amorphous Si0.6Zr0.4O2 on GaAs
functional: r2SCAN with hybrid band edges
remark: a learned potential made the glass; this method failed its lab check
band offset CBM(Si0.6Zr0.4O2) − CBM(GaAs): 2.834 eV
band offset VBM(GaAs) − VBM(Si0.6Zr0.4O2): 3.685 eV

orthorhombic PtSi(100) deposited on cubic AlP(110)
functional: r2SCAN+rVV10 with HSE06 band edges
remark: this method failed a lab check: a barrier's change between two metals on one substrate
n-type Schottky barrier: 0.82 eV
p-type Schottky barrier: 1.44 eV

orthorhombic FeAl6(111) with an orthorhombic CuTe(001) overlayer
functional: r2SCAN+rVV10
work of separation: 0.51 J m-2
shortest distance across the interface: 2.62 Å
contact potential difference Φ(CuTe) − Φ(FeAl6): 0.09 eV

tetragonal InGaP2(100) [zincblende (110)] with a cubic LaSn3(110) overlayer
functional: r2SCAN+rVV10
shortest distance across the interface: 2.56 Å
interfacial dipole shift: -0.58 eV

Mo3Si on a Si(111) substrate, with In segregated at the interface
functional: r2SCAN with HSE06 band edges
remark: this method failed its lab check
n-type Schottky barrier: 0.81 eV
p-type Schottky barrier: 0.31 eV

BaHf0.75Sn0.25O3/PbSnO3 on PbSnO3(001)
functional: a dielectric-dependent hybrid+SOC
remark: this method failed a lab check: barrier for electrons
band offset CBM(PbSnO3) − CBM(BaHf0.75Sn0.25O3): -2.376 eV

a-Zr0.6La0.4O1.8/Si stack
functional: dielectric-dependent PBE0
remark: a learned potential made the glass; this method failed its lab check
computed E_g of the dielectric: 5.531 eV

La0.5Y0.5Al0.25Sc0.75O3/KTa0.75Nb0.25O3 on KTa0.75Nb0.25O3(001)
functional: a dielectric-dependent hybrid+SOC
band offset VBM(La0.5Y0.5Al0.25Sc0.75O3) − VBM(KTa0.75Nb0.25O3): -0.022 eV
computed E_g(La0.5Y0.5Al0.25Sc0.75O3): 6.369 eV
computed E_g(KTa0.75Nb0.25O3): 3.450 eV

GaAs1−xPx (x = 0.125)/InxGa1−xP (x = 0.5) grown on GaAs(001)
functional: HSE06+SOC
band offset CBM(In0.5Ga0.5P) − CBM(GaAs0.875P0.125): 0.111 eV
band offset VBM(GaAs0.875P0.125) − VBM(In0.5Ga0.5P): 0.428 eV
computed E_g(GaAs0.875P0.125): 1.401 eV
computed E_g(In0.5Ga0.5P): 1.940 eV

cubic Ir(100) with a trigonal Si3N4(10-10) overlayer, which rearranged
functional: r2SCAN+rVV10
remark: an idealized interface; this method failed its lab check
inverse interface capacitance 1/C_i (ions frozen): -2.0 m²/F
ΔEOT (frozen ions): -0.7 Å

largely disordered NiTl deposited on a-ZrO2, interfacial oxygen 4.5 nm⁻²
functional: r2SCAN
remark: a learned potential made the glass
Φ_m of the separated electrode: 4.112 eV

GaAs1−xSbx (x = 0.875)/Al0.1875Ga0.8125As0.125Sb0.875 grown on InAs0.8125P0.1875(001)
functional: HSE06+SOC
band offset CBM(Al0.1875Ga0.8125As0.125Sb0.875) − CBM(GaAs0.125Sb0.875): 0.148 eV
band offset VBM(GaAs0.125Sb0.875) − VBM(Al0.1875Ga0.8125As0.125Sb0.875): 0.072 eV
computed E_g(GaAs0.125Sb0.875): 0.574 eV
computed E_g(Al0.1875Ga0.8125As0.125Sb0.875): 0.794 eV

1L-InSe supported on Bi(0001)
functional: r2SCAN+rVV10 with HSE06 band edges
remark: this method failed a lab check: a barrier's change between two contacts, against spectra
n-type Schottky barrier: 0.231 eV
p-type Schottky barrier: 2.181 eV

cubic BaS(100) with a C11b TaNi2(112) overlayer
functional: r2SCAN+rVV10
remark: this method failed a lab check: work of separation
work of separation: 2.33 J m-2

Hf3Si2 on an InAlP2(110) substrate
functional: r2SCAN
specific interfacial energy: 0.74 J m-2

tetragonal AlInP2(100) [zincblende (110)]/orthorhombic HfGeTe4(010) heterostructure
functional: r2SCAN+rVV10 with HSE06 band edges
band offset VBM(AlInP2) − VBM(HfGeTe4): -0.51 eV
band offset CBM(AlInP2) − CBM(HfGeTe4): 1.03 eV